First-principles data

When Cr$_3$Mo$_3$Si$_2$ (R32, rhombohedral) is calculated with r²SCAN (remark: doubtful: it includes the strain energy of another functional's geometry), the excess enthalpy over a mechanical mixture of Pm$\bar{3}$n Cr$_3$Si and Pm$\bar{3}$n Mo$_3$Si is 51.25 meV per atom.